Simulation summary

At the PBE+D3(BJ) level, a nanosheet of HfTaSe₂Te₂ (Pm) (2 layers) shows a nearest-neighbor distance averaged over all atoms of 2.682 Å, a separation of the outermost nuclei along the surface normal of 9.880 Å and a mean spacing of neighbouring layers of 6.394 Å.
According to PBE, the (110) surface of chalcopyrite CuInSe2 (I-42d) (6.2 Å film) has a nearest-neighbor distance averaged over all atoms of 2.438 Å, a distance between the top and bottom atomic planes of the slab of 4.574 Å and a minimum nearest-neighbour distance of 2.360 Å.
According to PBE, wurtzite aluminium antimonide(101̄0) (P6₃mc) (3.8 Å film) has a nearest-neighbor distance averaged over all atoms of 2.655 Å, a distance between the top and bottom atomic planes of the slab of 2.008 Å and a minimum nearest-neighbour distance of 2.655 Å.
At the PBE+D3(BJ) level, a sheet of As2S3 (P21/c) (1 layer) shows a nearest-neighbor distance averaged over all atoms of 2.283 Å, a separation of the outermost nuclei along the surface normal of 2.683 Å, a unit-cell edge length a of 4.202 Å and a cell length b of 11.41 Å.
At the PBE level, YScInN₃(010) (Imm2) (9.5 Å film) shows a nearest-neighbor distance averaged over all atoms of 2.274 Å, a distance between the top and bottom atomic planes of the slab of 7.121 Å and a minimum nearest-neighbour distance of 2.195 Å.
At the PBE level, the (110) surface of Co3NiB2 (Fmm2) (5.4 Å film) shows a nearest-neighbor distance averaged over all atoms of 2.031 Å, a distance between the top and bottom atomic planes of the slab of 4.562 Å and a minimum nearest-neighbour distance of 1.966 Å.
At the PBE level, the (110) surface of VAu4 (I4/m) (4.6 Å film) shows a nearest-neighbor distance averaged over all atoms of 2.747 Å, a distance between the top and bottom atomic planes of the slab of 3.417 Å and a minimum nearest-neighbour distance of 2.740 Å.
According to r²SCAN+D3(BJ), a nanosheet of tetradymite-type Bi₂Se₂Te (3 layers) has a nearest-neighbor distance averaged over all atoms of 2.940 Å, a separation of the outermost nuclei along the surface normal of 27.16 Å and a mean spacing of neighbouring layers of 9.954 Å.
At the PBE level, the (010) surface of Fe3Ni2 (Fmmm) (5.7 Å film) shows a nearest-neighbor distance averaged over all atoms of 2.434 Å, a distance between the top and bottom atomic planes of the slab of 3.857 Å and a minimum nearest-neighbour distance of 2.397 Å.
At the r2SCAN level, ordered Mg₀.₅Zn₀.₅S₀.₅Se₀.₅(112̄0) (R3m) (4.0 Å film) shows a nearest-neighbor distance averaged over all atoms of 2.312 Å, a distance between the top and bottom atomic planes of the slab of 2.639 Å and a minimum nearest-neighbour distance of 2.246 Å.
At the PBE level, a (112̄0) slab of CoFe (about 9 Å thick, with Mo for the outermost Fe) (remark: doubtful) shows a nearest-neighbor distance averaged over all atoms of 2.408 Å, a separation of the outermost nuclei along the surface normal of 7.744 Å and a substituent–host NN distance in the slab of 2.420 Å.
At the PBE+D3(BJ) level, a sheet of PdTiMoS6 (Cm) (1 layer) shows a nearest-neighbor distance averaged over all atoms of 2.384 Å, a separation of the outermost nuclei along the surface normal of 3.651 Å, a unit-cell edge length a of 3.130 Å and a cell length b of 17.89 Å.
According to PBE, TaNbCN(010) (Cm) (6.0 Å film) has a nearest-neighbor distance averaged over all atoms of 2.109 Å, a distance between the top and bottom atomic planes of the slab of 4.290 Å and a minimum nearest-neighbour distance of 2.011 Å.
According to PBE, the (110) surface of rock-salt PbTe (Fm-3m) (13.9 Å film) has a nearest-neighbor distance averaged over all atoms of 3.100 Å, a distance between the top and bottom atomic planes of the slab of 11.97 Å and a minimum nearest-neighbour distance of 3.078 Å.
According to PBE, RuCo(001) (P2/m) (19.1 Å film) has a nearest-neighbor distance averaged over all atoms of 2.526 Å, a distance between the top and bottom atomic planes of the slab of 16.94 Å and a minimum nearest-neighbour distance of 2.483 Å.
According to PBE, Hf₄AuCu(100) (C2/m) (17.2 Å film) has a nearest-neighbor distance averaged over all atoms of 2.862 Å, a distance between the top and bottom atomic planes of the slab of 14.96 Å and a minimum nearest-neighbour distance of 2.778 Å.